Simulation summary

We ran SOGGA on a (100)-oriented film of ScMnSi (about 8 Å thick (on the ordered crystal's own axes), with Fe for the outermost Mn) and found that its density of states within about 0.2 eV of the Fermi energy is 0.779 states/eV per atom, its spin polarisation of the electronic states near the Fermi level is -12.68 % and its maximum site-projected spin moment is 1.925 μ_B. When HfNb2Ge [Cmcm] is calculated with GGA-PBEsol, the density of states within about 0.2 eV of the Fermi energy is 0.581 states/eV per atom, the Voigt–Reuss–Hill shear modulus is 64.07 GPa, the E_VRH is 170.3 GPa, the Poisson's ratio (Hill) is 0.330, the polycrystalline P-wave velocity is 4.972 km/s and the polycrystalline transverse sound velocity is 2.507 km/s.